{"formula": "V3W2B4C3", "sg": "P-6m2", "case": "(10-15) slab", "xc": "r2SCAN meta-GGA", "surface energy per unit area [J/m^2]": 2.8}
{"formula": "La2MgMn2P2N2", "sg": "I4/mmm", "case": "(1 0 7) slab", "xc": "r2SCAN meta-GGA", "surface energy per unit area [J/m^2]": 1.1}
{"formula": "Be23Si5N22", "sg": "Pmm2", "case": "(0 1 0) slab", "xc": "r2SCAN meta-GGA", "remark": "may be polar", "surface energy per unit area [J/m^2]": 3.1}
{"formula": "ZrTi2C3", "sg": "P-3m1", "case": "(10-12) slab", "xc": "r2SCAN meta-GGA", "surface energy per unit area [J/m^2]": 1.7}
{"formula": "PtSO4", "sg": "P42/m", "case": "(2 0 1) slab", "xc": "r2SCAN meta-GGA", "remark": "may be polar", "surface energy per unit area [J/m^2]": 0.8}
{"formula": "ScTi3Mn4", "sg": "Im-3m", "case": "(110) surface", "xc": "r2SCAN meta-GGA", "surface energy per unit area [J/m^2]": 1.5}
{"formula": "Ba3Sr6La6Al6Re4O35", "sg": "Immm", "case": "(1 0 1) slab", "xc": "r2SCAN meta-GGA", "surface energy per unit area [J/m^2]": 1.4}
{"formula": "Zn2Ti3O8", "sg": "P-4", "case": "(1 0 1) slab", "xc": "r2SCAN meta-GGA", "surface energy per unit area [J/m^2]": 0.7}
{"formula": "Cs8CrAs14O4", "sg": "C2", "case": "(001) surface, no spin", "xc": "r2SCAN+rVV10", "surface energy per unit area [J/m^2]": 0.2}
{"formula": "Cu6GeWS8", "sg": "F-43m", "case": "(3 3 1) slab", "xc": "r2SCAN meta-GGA", "remark": "may be polar", "surface energy per unit area [J/m^2]": 0.5}
{"formula": "ZrBe2C2", "sg": "P-3m1", "case": "(01-11) slab", "xc": "r2SCAN+rVV10", "surface energy per unit area [J/m^2]": 1.7}
{"formula": "InCr2W2O3F9", "sg": "R32", "case": "(11-26) slab", "xc": "r2SCAN meta-GGA", "remark": "may be polar", "surface energy per unit area [J/m^2]": 0.8}